Ga1 Mn3 Ru1 Sb5 (space group Cmmm) by r2SCAN+rVV10 → formation energy -0.07 eV/atom
Ce2 Mn1 Se4 (space group P21), (102) surface plane by r²SCAN → surface energy 0.45 J/m2
orthorhombic I by diffusion Monte Carlo on cohesion (with LDA's fixed nodes, against r2SCAN+rVV10) → correction by diffusion Monte Carlo to the cohesive energy -0.17 eV per atom
Hf3 N6 W1 (space group Pcca) by r²SCAN → density 10.83 g/cm³, energy above competing phases 21 meV/atom, cohesive energy 7.04 eV/atom
Nb2 Se5 Ta1 (space group P21/m) by r2SCAN+rVV10 → density 7.44 g/cm³, energy above competing phases -7 meV/atom, cohesive energy 5.44 eV/atom, states at Fermi level 0.34 per eV per atom
Ge2 Sc3 (space group I4/mcm) by r²SCAN (remark: the magnetic order is undecided) → magnetic moment 0.19 μB/atom
Ni16 P4 Se14 Y3 (space group P-3), without spin polarization by r2SCAN+rVV10 → density 5.86 g/cm³, cohesive energy 4.56 eV/atom, states at Fermi level 0.737 per eV per atom
S2 Sn1 (space group P42/nmc) by r2SCAN+rVV10 → formation energy -0.41 eV/atom [experiment: S2 Sn1 (P-3m1): formation enthalpy -40 kcal/mol (298 K)]
SrPrMn2As2N (space group I4mm) by r²SCAN → formation energy -1.05 eV/atom
Ir1 La1 Si1 (space group P213) by derived from VASP (r2SCAN) and from the RPA on formation and cohesion (on r2SCAN's orbitals) → disagreement between the RPA's formation energy and the functional's 0.18 eV per atom
MgFeRu (space group Imma) by r²SCAN → shear modulus 59 GPa, Young's modulus 154 GPa
Co1 Rh2 (space group P63/mmc) by r²SCAN → shear modulus 117 GPa, Young's modulus 304 GPa